According to LDA, CaCuSn (P4/nmm) has a DOS near EF (about ±0.2 eV) of 0.475 states/eV per atom.

According to BEEF-vdW, Mg4PdAl (I422) has a DOS near EF (about ±0.2 eV) of 0.328 states/eV per atom.

According to r²SCAN, Na2TiCrS4 (P2/m) has a DOS near EF (about ±0.2 eV) of 0.309 states/eV per atom, a spin polarization P close to the Fermi level of 99.82 % and a highest spin magnetic moment among all atomic sites of 3.033 Bohr magnetons.

At the LDA level, SrRuIrAs2 (I-4m2) (with the lattice vectors of BaRuIrAs2) shows a DOS near EF (about ±0.2 eV) of 0.404 states/eV per atom.

At the AM05 level, YVCu2Te4 (P2/m) shows a DOS near EF (about ±0.2 eV) of 0.585 states/eV per atom, a spin polarization P close to the Fermi level of 83.84 % and a highest spin magnetic moment among all atomic sites of 2.188 Bohr magnetons.

According to r²SCAN, Hf4PtAg (P4/mmm) has a DOS near EF (about ±0.2 eV) of 0.511 states/eV per atom.

According to LDA, SrMg2Lu (P4/mmm) has a DOS near EF (about ±0.2 eV) of 1.082 states/eV per atom.

According to GGA-PBEsol, Mn5Ir (C2/m) (remark: not the ground state) has a DOS near EF (about ±0.2 eV) of 1.336 states/eV per atom, a spin polarization P close to the Fermi level of 8.06 %, a G_VRH of 157.6 GPa, a VRH Young's modulus of 395.2 GPa, a highest spin magnetic moment among all atomic sites of 0.993 Bohr magnetons and a Poisson's ratio (Voigt–Reuss–Hill average) of 0.254.

At the OFR2 level, La2Al3Si (Pmm2) (remark: doubtful) shows a DOS near EF (about ±0.2 eV) of 0.367 states/eV per atom.

According to LDA, Zr2TiSe3Te3 (P3m1) has a DOS near EF (about ±0.2 eV) of 0.316 states/eV per atom.

According to r²SCAN, Bi2O2Te (I4/mmm) (uniaxial strain ε = +3% along [001]) has a DOS near EF (about ±0.2 eV) of 0.054 states/eV per atom, a strain energy per atom of 4.938 meV/atom and a uniaxial normal stress (compression negative) of 2.538 GPa.

According to r²SCAN, V5Si (R-3m) (with the lattice vectors of Ti5Si) (remark: doubtful: a control may not isolate what it is meant to, or may not be quite as described) has a DOS near EF (about ±0.2 eV) of 1.344 states/eV per atom.